With harmonic transition-state theory on RPBE//rev-vdW-DF2, we obtain for the surface reaction Mo(cyclo[C(CHCH3)CHCHCHCH])_ads → Mo_ads + cyclo[C(CHCH3)CHCHCHCH]_ads on Mo(110) a log10 of the reverse rate coefficient in s⁻¹ per surface site at 300 °C, for unit coverages of the reacting species of 10.0.
With harmonic transition-state theory on r2SCAN+rVV10//rev-vdW-DF2, we obtain for the reaction Ru(C6H6)(chd)* + O* → Ru(cyclo[CCHCHCHCHCH])(chd)* + OH* on Ru(10-11) (chd: 1,3-cyclohexadiene) (remark: the same calculation in rev-vdW-DF2 missed its lab check on barriers; an adsorbate's ring lies on the surface, and has nearly left its metal) a log10 of the reverse rate coefficient in s⁻¹ per surface site at 300 °C, for unit coverages of the reacting species of -23.0.